Calculated properties

optB88-vdW//rev-vdW-DF2 gives Ir(C2H4) adsorbed on Ir(111) precovered with 5.8 N per nm² (1.03 nm² cell) (remark: the same calculation in rev-vdW-DF2 missed its lab check on clean surfaces) a formation energy E$_f$ with respect to solid iridium and gaseous CH$_4$ and H$_2$ of 2.48 eV and a coverage-induced change in adsorption energy from the clean surface (positive if weaker) of 0.44 eV. ωB97M-V/SMD//B3LYP-D4 with no outer waters gives Cu(C$_6$H$_{15}$NO$_3$)(H$_2$O)²⁺ (aq) (trigonal bipyramidal, doublet, ligand bound by 3 alcohol OH and 1 amine N, protonated at coordinated alcohol O ×3; ligand, in any protonation state: triethanolamine) (remark: a structure keeps a stray imaginary mode) a Wiberg index of the copper–amine nitrogen bond of 0.31, a lowest Wiberg bond order from Cu to the ligand's alcohol OH of 0.12, a highest Wiberg bond order from Cu to the ligand's alcohol OH of 0.14 and a Cu–O(H2O) WBI of 0.18. r2SCAN-D4/SMD//B3LYP-D4 gives the aqueous cleavage of the Si-O bond of Si(SiH3)3-OH (a cluster model of silicon) by acid hydrolysis with H3O⁺ (with 3 extra explicit water molecules and 1 M etchant, via an associative route) (remark: this method missed its lab check; probably too high, as the hydronium must stay beside the bond) a Gibbs free energy of the reactant complex relative to the separated reactants at 25 °C of 26.6 kJ mol⁻¹, a ΔG$_{IM}$ relative to the sum of the isolated reactants (adduct intermediate, T = 25 °C) of 80.4 kJ mol⁻¹ and a relative Gibbs energy of the post-reaction complex (25 °C, separated reactants as zero) of 24.1 kJ mol⁻¹. PBEsol gives the band of the Si-H stretch of SiH bonded to two Ge and Si (one mode per cell) at the reacting site after the step SiH4(g) → SiH3* + H* (at the two atoms of one dimer (bare Si and bare Si)) on clean Si$_{0.5}$Ge$_{0.5}$(001)(2×1) (cell covering 2.5 square nanometres) (remark: not checked against measurements; the product may have lower forms) an I$_{IR}$ per cell (E ⊥ surface) of 9.7 km/mol. r2SCAN with HSE06 band edges predicts that Hf on Zn's site in Zn4SeS3 (P-43m) (an ordered alloy) (remark: such peaks were too low in GaN) has an emission peak energy for radiative hole capture in charge state +1 of 1.75 eV. RPBE at r2SCAN's lattice predicts that N on P's site next to interstitial H in zinc-blende GaP (F-43m) (charge 0, C3v symmetry) has a N-H bond distance at the defect in the 64-site cell with one k-point of 1.052 angstrom. r²SCAN predicts that an O atom (bonded to 2 In and 1 Ga; 3.15 Å from the defect) at an O vacancy (charge +2; the missing O was bonded to 1 In and 2 Ga; nearest metals Ga at 2.0 Å, In at 2.6 Å, Zn at 2.8 Å, Ga at 2.8 Å and Ga at 3.2 Å) in low-density a-InGaZnO$_4$ model with ρ = 5.24 g·cm⁻³ (remark: such values missed their lab check; a learned potential made the glass; includes a lasting rearrangement of the glass) has a ¹⁷O quadrupole coupling constant (C_Q) of 4.33 MHz and an electric field gradient asymmetry parameter of 0.21. HSE06 on r2SCAN geometries predicts that an In atom (bonded to 5 O at 2.08 to 2.16 Å) in amorphous mixed oxide of indium, gallium and zinc in the atomic proportions 3:2:1 (quenched structure 6, no defects) (remark: such values missed their lab check, which had only other elements; a learned potential made the glass) has a C_Q(¹¹⁵In) of -131 MHz.